Computed values

harmonic transition-state theory on RPBE//rev-vdW-DF2 predicts that the reaction CH3CH2OH* → CH2CH2OH* + H* on Ir(111) precovered with 7.8 CO per nm² (1.03 nm² cell) (remark: the layer rearranges into a higher form than its reference, and a lower one may exist; the barrier may be too high, as the path starts above the reactants' lowest state) has a log10 of the backward rate constant in s⁻¹ (300 °C, per site at unit coverages) of 7.3.
harmonic transition-state theory on optB88-vdW//rev-vdW-DF2 gives the reaction SiH2I2* → SiH2I* + I* on Si-terminated TaSi2(10-12) precovered with 7.9 CH3 per nm² (cell cross-section 1.53 nm^2) (remark: the same calculation in rev-vdW-DF2 missed its lab check on clean surfaces' barriers; the surface itself rearranges; an adsorbed state may be short-lived; the layer rearranges into a higher form than its reference, and a lower one may exist; the layer has a lower arrangement that the search missed; a lower path, on which other bonds change too, may exist; the barrier may be too low, as DFT didn't follow the whole path) a log10 of the backward rate constant in s⁻¹ (300 °C, per site at unit coverages) of -7.3.
harmonic transition-state theory on rev-vdW-DF2 gives dissociation of adsorbed H2 into 2 adsorbed H on Ru(10-15) precovered with 2.4 N,N'-dimethylacetamidinate per nm² (1.69 nm² cell, Me-amd: N,N'-dimethylacetamidinate) (remark: this method missed its lab check on clean surfaces' barriers) a log10 of the backward rate constant in s⁻¹ (300 °C, per site at unit coverages) of 4.9.
harmonic transition-state theory on rev-vdW-DF2 gives the bond-breaking step CH3CH2OH* → CH3CHOH* + H* on chlorine-precovered molybdenum (110), 8.9 Cl nm⁻² (cell cross-section 1.12 nm^2) (remark: this method missed its lab check on clean surfaces' barriers; the layer rearranges into a higher form than its reference, and a lower one may exist; an adsorbed state may be short-lived; only an estimate, as no saddle converged) a log10 of the backward rate constant in s⁻¹ (300 °C, per site at unit coverages) of 13.1.
harmonic transition-state theory on optB88-vdW//rev-vdW-DF2 predicts that the reaction AlH2* + NiCl2* → AlH2Cl* + NiCl* on the Al-terminated NiAl(100) surface (remark: the same calculation in rev-vdW-DF2 missed its lab check on barriers; a lower minimum than the products' lies just after the saddle) has a log10 of the backward rate constant in s⁻¹ (300 °C, per site at unit coverages) of 8.3.
harmonic transition-state theory on optB88-vdW//rev-vdW-DF2 predicts that the reaction Al(CH3)3* → Al(CH3)2* + CH3* on Al/Co-terminated CoAl(110) precovered with 3.3 PF3 per nm² (0.91 nm² cell) (remark: the same calculation in rev-vdW-DF2 missed its lab check on clean surfaces' barriers; an adsorbed state may be short-lived; no saddle, as the path falls straight to the products; DFT didn't follow the whole path) has a log10 of the backward rate constant in s⁻¹ (300 °C, per site at unit coverages) of 0.6.
harmonic transition-state theory on RPBE//rev-vdW-DF2 gives the dissociation step O2(a) → 2 O(a) over Rh(211) with a Cp ligand density of 1.7 nm⁻² (cell cross-section 1.78 nm^2) (remark: the search may have missed a lower arrangement of the layer) a log10 of the backward rate constant in s⁻¹ (300 °C, per site at unit coverages) of -9.4.
harmonic transition-state theory on RPBE//rev-vdW-DF2 gives the reaction C2H6* → 2 CH3* on Al/Cu-terminated θ-CuAl2(101) a log10 of the backward rate constant in s⁻¹ (300 °C, per site at unit coverages) of -6.2 and a log10 of the reaction probability per collision from the gas (300 °C) of -22.6.